First-principles data

crystal  symmetry  case  method  result
NaIn2Br3  Immm  -  DFT (r2SCAN)  volume 32.9 Å³ per atom
CoNiCd2  P4/mmm  -  PBEsol+DMFT  largest lasting moment of a d shell in the paramagnet 1.260 μB; largest instantaneous moment of a d shell 1.673 μB; mass enhancement of the quasiparticles 4.210
ZrAgGa  I4mm  -  HISS  density of states within about 0.2 eV of the Fermi level 0.298 states/eV per atom; mean Fermi velocity 6.675 10⁵ m/s
Y2RuNiZn  Imm2  -1% biaxial strain parallel to (001)  DFT (PBEsol)  lowest optical phonon at the zone centre (negative if imaginary) 99.47 cm⁻¹
ScZn2Al  P4/mmm  keeping the ScZn2Ga lattice  DFT (r2SCAN)  mean distance to the nearest neighbour 2.830 Å; mean distance from the Al site to its 12 nearest neighbours 2.854 Å
NiRh2Zn3  P4/mmm  keeping the NiAu2Zn3 lattice  DFT (r2SCAN)  density of states within about 0.2 eV of the Fermi level 0.539 states/eV per atom; Drude plasma energy (along c) 4.357 eV; resistivity times mean free path, ρλ (mean over directions) 11.58 10⁻¹⁶ Ω m²; resistivity times mean free path, ρλ (in the basal plane) 10.40 10⁻¹⁶ Ω m²; resistivity times mean free path, ρλ (along c) 14.98 10⁻¹⁶ Ω m²
AuSeO3  P21/m  -  MGGAC  density of states within about 0.4 eV of the Fermi level 0.329 states/eV per atom
ordered InAs0.5Sb0.5  Pmm2  -  DFT (PBEsol)  lowest optical phonon at the zone centre (negative if imaginary) 32.98 cm⁻¹; mean lattice thermal conductivity at 300 K 8.022 W/(m K); mean lattice thermal conductivity at 300 K with a single isotope of each element 8.041 W/(m K)